Formula  Symmetry  System  Theory  Remark  Result
trigonal Sn2Se3  P-3m1, No. 164  2D slab, 1-layer  MS0  -  density of states within about 0.2 eV of the Fermi level 0.305 states/eV per atom
La5As4Bi  I4/mmm  -  r2SCAN  -  density of states within about 0.2 eV of the Fermi level 0.058 states/eV per atom
monoclinic SrRh2Bi2  P2_1/m, No. 11  (010) face, 9.5 Å slab  r2SCAN  -  density of states within about 0.2 eV of the Fermi level 0.665 states/eV per atom
CaLa2Ir  -  (11-20)-oriented slab, thickness ≈ 8 Å, indices referred to the ordered cell, Sr substituted for the outermost Ca  HSE06  -  density of states within about 0.2 eV of the Fermi level 0.912 states/eV per atom
TiMoC  -  (11-20) film, about 8 Å thick, with Al for the outermost Ti  optB88-vdW  -  density of states within about 0.2 eV of the Fermi level 0.813 states/eV per atom
monoclinic ZrTi4Ir  C2/m, No. 12  (010) face, 6.7 Å slab  HSE12  -  density of states within about 0.2 eV of the Fermi level 0.629 states/eV per atom
tetragonal NiBi4  P4/nbm, No. 125  (100) face, 6.5 Å slab  SG4  -  density of states within about 0.2 eV of the Fermi level 0.614 states/eV per atom
CaAg2In  -  (10-10)-oriented slab, thickness ≈ 8 Å, indices referred to the ordered cell, Cd substituted for the outermost Ag  PBEsol  -  density of states within about 0.2 eV of the Fermi level 0.505 states/eV per atom
trigonal Ru3RhPt2  P3m1, No. 156  (11-20) face, 8.1 Å slab  r2SCAN  -  density of states within about 0.2 eV of the Fermi level 1.438 states/eV per atom
tetragonal Ir2ZnGa  P4/mmm, No. 123  (110) face, 8.5 Å slab  vdW-DF-C09  -  density of states within about 0.2 eV of the Fermi level 0.588 states/eV per atom
Mn2Rh3Ge  Cmmm  (010) surface, 6.4 Å film  PBEsol  -  density of states within about 0.2 eV of the Fermi level 0.832 states/eV per atom; spin polarisation near the Fermi level 26.61 %; largest spin moment on one atom 3.889 μB
CaYPd4Al2  P-6m2  (11-20) surface, 10.8 Å film  r2SCAN+D3(BJ)  -  density of states within about 0.2 eV of the Fermi level 0.500 states/eV per atom
rhombohedral MoPd2  R-3m, No. 166  (0001) face, 20.2 Å slab  MS-B86bl  -  density of states within about 0.2 eV of the Fermi level 1.057 states/eV per atom
orthorhombic Ta3MoSi2  Fmm2, No. 42  -  rev-vdW-DF2  -  density of states within about 0.2 eV of the Fermi level 0.790 states/eV per atom
hexagonal CoCuSn2  P-6m2, No. 187  (11-20) face, 4.0 Å slab  r2SCAN  -  density of states within about 0.2 eV of the Fermi level 0.584 states/eV per atom
Pt2AuSn4  -  (0001) film, about 9 Å thick (on the ordered crystal's own axes), with Si for the outermost Sn  PBEsol  doubtful  density of states within about 0.2 eV of the Fermi level 0.535 states/eV per atom
AgCu6  Immm  -  HISS  -  density of states within about 0.2 eV of the Fermi level 0.233 states/eV per atom
TiSi  -  (010)-oriented slab, t ≈ 8 Å, outermost Ti atoms replaced with Ta  WC  -  density of states within about 0.2 eV of the Fermi level 0.708 states/eV per atom
monoclinic Au5Zn2  C2/c, No. 15  (110) face, 9.1 Å slab  r2SCAN  -  density of states within about 0.2 eV of the Fermi level 0.287 states/eV per atom
Mg3Sc3Pd2Au  -  (10-10)-oriented slab, thickness ≈ 12 Å, indices referred to the ordered cell, In substituted for the outermost Mg  HSE06  -  density of states within about 0.2 eV of the Fermi level 0.586 states/eV per atom
Ag5Al  -  (10-10)-oriented slab, t_film ≈ 9 Å, surface ∥ parent {11-20}_hex, Li replacing the outermost Ag  vdW-DF-C09  doubtful  density of states within about 0.2 eV of the Fermi level 0.356 states/eV per atom
Ca3RhGa3Ge2  P-62m  (10-10) surface, 17.8 Å film  PBEsol  -  density of states within about 0.2 eV of the Fermi level 0.621 states/eV per atom
triclinic Ni2SeTe2  P-1, No. 2  (001) face, 9.9 Å slab  r2SCAN+rVV10  -  density of states within about 0.2 eV of the Fermi level 0.612 states/eV per atom
PdCu2Al  F-43m  (110) surface, 8.3 Å film  PBEsol  doubtful  density of states within about 0.2 eV of the Fermi level 0.295 states/eV per atom
monoclinic Au2Ag3  C2/m, No. 12  -  vdW-DF-cx  -  density of states within about 0.2 eV of the Fermi level 0.256 states/eV per atom
V4Rh  C2/m  (010) surface, 8.3 Å film  r2SCAN-L  -  density of states within about 0.2 eV of the Fermi level 1.195 states/eV per atom
tetragonal ordered InP0.5As0.5  P4/mmm, No. 123  (110) face, 13.9 Å slab  PBEsol  -  density of states within about 0.2 eV of the Fermi level 0.649 states/eV per atom
B19 VPt  -  (001) face, 19.0 Å slab  HSE06  -  density of states within about 0.2 eV of the Fermi level 0.761 states/eV per atom
orthorhombic Ag2CuAl4  Imm2, No. 44  (110) face, 11.3 Å slab  HSE06  -  density of states within about 0.2 eV of the Fermi level 0.262 states/eV per atom
monoclinic MgAg3ZnGa  P2_1/m, No. 11  (100) face, 22.2 Å slab  HSE06  -  density of states within about 0.2 eV of the Fermi level 0.286 states/eV per atom
tetragonal Zr2N  I4_1/amd, No. 141  (110) face, 7.9 Å slab  BEEF-vdW  -  density of states within about 0.2 eV of the Fermi level 0.795 states/eV per atom
Mg4ZnGa  -  (110) film, about 12 Å thick, with In for the outermost Ga  r2SCAN  doubtful  density of states within about 0.2 eV of the Fermi level 0.395 states/eV per atom